Simulation summary

amorphous InGaZnO4 (cooled at 3 K/ps), O atom (neighbours Zn at 1.99 Å (which has 4 O), In at 2.04 Å (4 O), In at 2.10 Å (5 O); 2.31 Å from the defect) at an O vacancy (charge +2; the missing O was bonded to 2 In, 1 Ga and 1 Zn; nearest metals In at 2.3 Å, Zn at 2.4 Å, In at 2.4 Å, Ga at 2.7 Å and Zn at 3.2 Å), 1 eV broadening, energy scale calibrated to ZnO's measured peak by r2SCAN with half a core hole (remark: not checked against measurements; a learned potential made the glass) -> X-ray absorption cross-section σ at O K-edge peak 1 of 4 0.97 Mb, absolute height of the 2nd of 4 peaks in the oxygen K-edge absorption spectrum 0.95 Mb, maximum cross-section of the 3rd of 4 peaks in the O K-edge absorption spectrum 0.84 Mb, O K-edge XAS peak cross-section (peak 4 of 4) 0.46 Mb
amorphous indium gallium oxide with an atomic In:Ga ratio of 3:1, O atom (neighbours In at 2.17 Å (which has 5 O), In at 2.19 Å (5 O), In at 2.26 Å (4 O), In at 2.32 Å (5 O); 2.41 Å from the defect) at an O vacancy (charge 0; the missing O was bonded to 3 In; nearest metals In at 1.6 Å, In at 1.8 Å, In at 2.3 Å, Ga at 3.6 Å and In at 3.8 Å), 1 eV broadening, energies calibrated against the measured ZnO peak by r2SCAN with a full core hole (remark: not checked against measurements; a learned potential made the glass) -> X-ray absorption cross-section σ at O K-edge peak 1 of 5 1.21 Mb, absolute height of the 2nd of 5 peaks in the oxygen K-edge absorption spectrum 0.74 Mb, maximum cross-section of the 3rd of 5 peaks in the O K-edge absorption spectrum 0.63 Mb, O K-edge XAS peak cross-section (peak 4 of 5) 0.38 Mb, O K-edge XAS peak cross-section (peak 5 of 5) 0.38 Mb
In-Ga-Zn oxide (amorphous, 1:3:6 metal atomic ratio), O atom (neighbours Ga at 1.80 Å (which has 4 O), Zn at 1.91 Å (4 O), Zn at 1.92 Å (5 O); 3.78 Å from the defect) at an O vacancy (charge 0; the missing O was bonded to 2 Ga and 1 Zn; nearest metals Ga at 1.0 Å, Ga at 2.0 Å, Zn at 2.4 Å, Zn at 3.1 Å and Zn at 3.6 Å), 1 eV broadening, energies calibrated against the measured ZnO peak by r2SCAN with half a core hole (remark: not checked against measurements; a learned potential made the glass) -> X-ray absorption cross-section σ at O K-edge peak 1 of 2 1.40 Mb, absolute height of the 2nd of 2 peaks in the oxygen K-edge absorption spectrum 0.41 Mb
amorphous In-Ga-Zn oxide (In:Ga:Zn = 1:3:2), O atom (neighbours Ga at 1.82 Å (which has 4 O), Zn at 1.90 Å (4 O), In at 2.18 Å (5 O); 3.05 Å from the defect) at an O vacancy (charge 0; the missing O was bonded to 2 Ga and 1 Zn; nearest metals Ga at 1.7 Å, Ga at 1.7 Å, Zn at 2.8 Å, Ga at 3.2 Å and Ga at 3.3 Å), 1 eV broadening, energy scale calibrated to ZnO's measured peak by r2SCAN with a full core hole (remark: not checked against measurements; a learned potential made the glass) -> X-ray absorption cross-section σ at O K-edge peak 1 of 2 0.88 Mb, absolute height of the 2nd of 2 peaks in the oxygen K-edge absorption spectrum 0.99 Mb
In-Ga-Zn oxide (amorphous, 2:3:1 metal atomic ratio), O atom (neighbours Ga at 1.88 Å (which has 5 O), Zn at 1.90 Å (4 O), In at 2.27 Å (5 O), Zn at 2.28 Å (5 O)), melt-quench model no. 1, without defects, 1 eV smearing, energy calibration from the experimental ZnO peak position by r2SCAN with a full core hole (remark: not checked against measurements; a learned potential made the glass) -> X-ray absorption cross-section σ at O K-edge peak 1 of 3 0.99 Mb, absolute height of the 2nd of 3 peaks in the oxygen K-edge absorption spectrum 0.63 Mb, maximum cross-section of the 3rd of 3 peaks in the O K-edge absorption spectrum 0.59 Mb
amorphous In-Zn oxide (In:Zn = 2:1), O atom (neighbours Zn at 1.93 Å (which has 4 O), Zn at 2.07 Å (3 O), In at 2.16 Å (6 O), In at 2.41 Å (6 O); 3.54 Å from the defect) at an O vacancy (charge 0; the missing O was bonded to 1 In and 2 Zn; nearest metals Zn at 1.7 Å, In at 1.8 Å, Zn at 2.4 Å, In at 3.5 Å and In at 3.5 Å), 1 eV broadening, energy scale calibrated to ZnO's measured peak by LAK with a full core hole on r2SCAN geometries (remark: not checked against measurements; a learned potential made the glass; includes a lasting rearrangement of the glass) -> X-ray absorption cross-section σ at O K-edge peak 1 of 5 1.12 Mb, absolute height of the 2nd of 5 peaks in the oxygen K-edge absorption spectrum 0.51 Mb, maximum cross-section of the 3rd of 5 peaks in the O K-edge absorption spectrum 0.51 Mb, O K-edge XAS peak cross-section (peak 4 of 5) 0.52 Mb, O K-edge XAS peak cross-section (peak 5 of 5) 0.48 Mb
In-Ga-Zn oxide (amorphous, 3:2:1 metal atomic ratio), O atom (neighbours Ga at 1.86 Å (which has 4 O), Zn at 2.10 Å (5 O), In at 2.13 Å (6 O), In at 2.44 Å (5 O)), melt-quench model no. 2, without defects, 1 eV smearing, energy calibration from the experimental ZnO peak position by r2SCAN with a full core hole (remark: not checked against measurements; a learned potential made the glass) -> X-ray absorption cross-section σ at O K-edge peak 1 of 2 1.12 Mb, absolute height of the 2nd of 2 peaks in the oxygen K-edge absorption spectrum 0.85 Mb
In-Ga-Zn oxide (amorphous, 4:1:1 metal atomic ratio), O atom (neighbours Ga at 1.94 Å (which has 5 O), In at 2.11 Å (5 O), In at 2.13 Å (5 O)), melt-quench model no. 5, without defects, 1 eV smearing, energy calibration from the experimental ZnO peak position by r2SCAN with half a core hole (remark: not checked against measurements; a learned potential made the glass) -> X-ray absorption cross-section σ at O K-edge peak 1 of 4 0.85 Mb, absolute height of the 2nd of 4 peaks in the oxygen K-edge absorption spectrum 0.84 Mb, maximum cross-section of the 3rd of 4 peaks in the O K-edge absorption spectrum 0.85 Mb, O K-edge XAS peak cross-section (peak 4 of 4) 0.47 Mb
amorphous gallium zinc oxide with an atomic Ga:Zn ratio of 5:1, O atom (neighbours Ga at 1.89 Å (which has 4 O), Ga at 1.91 Å (4 O), Ga at 1.91 Å (4 O)), melt-quench model no. 4, without defects, 1 eV smearing, energy calibration from the experimental ZnO peak position by r2SCAN with half a core hole (remark: not checked against measurements; a learned potential made the glass) -> X-ray absorption cross-section σ at O K-edge peak 1 of 3 1.28 Mb, absolute height of the 2nd of 3 peaks in the oxygen K-edge absorption spectrum 1.38 Mb, maximum cross-section of the 3rd of 3 peaks in the O K-edge absorption spectrum 0.43 Mb
In-Ga-Zn oxide (amorphous, 2:1:2 metal atomic ratio), O atom (neighbours Zn at 2.05 Å (which has 4 O), In at 2.08 Å (4 O), In at 2.10 Å (6 O), In at 2.17 Å (5 O); 2.25 Å from the defect) at an O vacancy (charge +2; the missing O was bonded to 1 In and 3 Zn; nearest metals Zn at 1.9 Å, Zn at 2.4 Å, Zn at 2.4 Å, In at 2.6 Å and Zn at 3.1 Å), 1 eV broadening, energies calibrated against the measured ZnO peak by r2SCAN with half a core hole (remark: not checked against measurements; a learned potential made the glass) -> X-ray absorption cross-section σ at O K-edge peak 1 of 2 1.06 Mb, absolute height of the 2nd of 2 peaks in the oxygen K-edge absorption spectrum 0.84 Mb
In-Ga-Zn oxide (amorphous, 5:1:6 metal atomic ratio), O atom (neighbours Zn at 2.03 Å (which has 5 O), In at 2.06 Å (5 O), In at 2.14 Å (5 O), In at 2.34 Å (6 O)), melt-quench model no. 5, without defects, 1 eV smearing, energy calibration from the experimental ZnO peak position by r2SCAN with half a core hole (remark: not checked against measurements; a learned potential made the glass) -> X-ray absorption cross-section σ at O K-edge peak 1 of 2 1.14 Mb, absolute height of the 2nd of 2 peaks in the oxygen K-edge absorption spectrum 1.00 Mb
In-Ga-Zn oxide (amorphous, 1:2:1 metal atomic ratio), O atom (neighbours Ga at 1.85 Å (which has 5 O), Zn at 1.94 Å (4 O), In at 2.27 Å (5 O)), melt-quench model no. 6, without defects, 1 eV smearing, energy calibration from the experimental ZnO peak position by r2SCAN with half a core hole (remark: not checked against measurements; a learned potential made the glass) -> peak photoabsorption cross section in the single-peaked O K-edge spectrum 1.30 Mb
amorphous In-Ga-Zn oxide (In:Ga:Zn = 1:4:1), O atom (neighbours Ga at 1.82 Å (which has 4 O), Ga at 1.85 Å (4 O)), defect-free, quenched sample 6, 1 eV broadening, energy scale calibrated to ZnO's measured peak by LAK with a full core hole on r2SCAN geometries (remark: not checked against measurements; a learned potential made the glass) -> X-ray absorption cross-section σ at O K-edge peak 1 of 2 1.30 Mb, absolute height of the 2nd of 2 peaks in the oxygen K-edge absorption spectrum 0.47 Mb
amorphous gallium zinc oxide with an atomic Ga:Zn ratio of 1:1, O atom (neighbours Ga at 1.83 Å (which has 4 O), Ga at 1.86 Å (4 O), Zn at 2.03 Å (4 O)), melt-quench model no. 6, without defects, 1 eV smearing, energy calibration from the experimental ZnO peak position by LAK with a full core hole on r2SCAN geometries (remark: not checked against measurements; a learned potential made the glass) -> X-ray absorption cross-section σ at O K-edge peak 1 of 5 0.86 Mb, absolute height of the 2nd of 5 peaks in the oxygen K-edge absorption spectrum 0.90 Mb, maximum cross-section of the 3rd of 5 peaks in the O K-edge absorption spectrum 0.77 Mb, O K-edge XAS peak cross-section (peak 4 of 5) 0.62 Mb, O K-edge XAS peak cross-section (peak 5 of 5) 0.37 Mb
amorphous indium gallium oxide with an atomic In:Ga ratio of 1:2, O atom (neighbours Ga at 1.82 Å (which has 4 O), Ga at 1.96 Å (3 O), In at 2.10 Å (5 O); 2.35 Å from the defect) at an O vacancy (charge 0; the missing O was bonded to 1 In and 2 Ga; nearest metals Ga at 1.5 Å, In at 1.9 Å, Ga at 2.4 Å, In at 3.2 Å and Ga at 3.6 Å), 1 eV broadening, energies calibrated against the measured ZnO peak by LAK with a full core hole on r2SCAN geometries (remark: not checked against measurements; a learned potential made the glass) -> X-ray absorption cross-section σ at O K-edge peak 1 of 2 0.95 Mb, absolute height of the 2nd of 2 peaks in the oxygen K-edge absorption spectrum 1.05 Mb
amorphous gallium zinc oxide with an atomic Ga:Zn ratio of 2:1, O atom (neighbours Ga at 1.88 Å (which has 4 O), Zn at 2.01 Å (4 O), Zn at 2.03 Å (4 O), Zn at 2.03 Å (4 O)), melt-quench model no. 4, without defects, 1 eV smearing, energy calibration from the experimental ZnO peak position by r2SCAN with half a core hole (remark: not checked against measurements; a learned potential made the glass) -> X-ray absorption cross-section σ at O K-edge peak 1 of 3 1.59 Mb, absolute height of the 2nd of 3 peaks in the oxygen K-edge absorption spectrum 0.98 Mb, maximum cross-section of the 3rd of 3 peaks in the O K-edge absorption spectrum 0.43 Mb